With optB88-vdW, we obtain for BrO2SbSr in P21/m an electron band mass of 0.94 m0.